{"formula": "NiSe", "sg": "P4/nmm", "case": "sheet, 2 layers", "xc": "LDA", "density of states within about 0.2 eV of the Fermi energy [states/eV per atom]": 1.246}
{"formula": "(10-10) Mn1 Ni1 surface", "sg": "R-3m", "case": "t_film = 6.3 Å", "xc": "PET-OMat-S (machine-learned potential)", "E_surf [J/m²]": 2.25}
{"formula": "Co4 Nb1 Ti1", "sg": "F-43m", "case": "neutral Nb-on-Ti antisite defect, supercell of 24 atoms", "xc": "PBEsol", "mean radial displacement of the defect's first coordination shell (positive outward) [angstrom]": 0.010, "maximum atomic displacement in the host lattice [angstrom]": 0.023}
{"formula": "SnCrTe3", "case": "sheet", "xc": "PBE+U", "largest atomic spin magnetic moment [μB]": 3.439}
{"formula": "Co2 Hf1", "sg": "Fd-3m", "case": "neutral missing Hf atom, supercell of 24 atoms", "xc": "PBEsol", "density of states within about 0.4 eV of the Fermi energy [states/eV per atom]": 1.242}
{"formula": "Co2 Cu1", "sg": "I4/mmm", "xc": "PBE", "cell parameter a [angstrom]": 2.546, "c-axis lattice parameter [angstrom]": 10.46}
{"formula": "boron nitride", "case": "2D sheet", "xc": "PBE+D3", "ionisation energy [eV]": 5.93}
{"formula": "Ga1 In2 P3", "sg": "P3m1", "case": "substitutional Ge impurity at the In site (site 2 of 2), on 1 of 8 sublattice sites", "xc": "WC", "remark": "doubtful: it includes the strain energy of another functional's geometry", "substitutional energy [eV]": 0.93}
{"formula": "Pb1 S2 Sn1", "sg": "Amm2", "case": "neutral S-on-Pb antisite defect, supercell of 24 atoms", "xc": "PBEsol", "remark": "doubtful: the moment doesn't fit the electron count, so bands are partly filled on this k-mesh", "net spin magnetisation per cell [μB]": 1.036, "largest atomic spin magnetic moment [μB]": 0.309}
{"formula": "(110) lithium metasilicate surface", "sg": "Cmc2_1", "case": "t_film = 4.7 Å", "xc": "PBEsol+D3", "EA [eV]": 1.63}
{"formula": "ordered Hf0.75Zr0.25O2", "sg": "I-42m", "case": "neutral missing O atom (next to 2 Hf), 24 atoms per supercell, pure elements as reference", "xc": "PBEsol", "formation energy E_f [eV]": 6.22}
{"formula": "MnP-type PdSi", "sg": "Pnma", "case": "(001) surface, 9.1 Å film", "xc": "MACE-MPA-0 (machine-learned potential)", "E_surf [J/m²]": 1.47}